Sc on Al's site in α-Al2O3 (space group R-3c) (charge -1, 1 unpaired electron) was studied in HSE, where its smallest eigenvalue of the on-site force-constant matrix of Sc equals 15.6 eV/Å², its Sc self-force constant in the principal direction of intermediate stiffness equals 22.9 eV/Å² and its on-site force constant of Sc along the stiffest direction equals 25.7 eV/Å².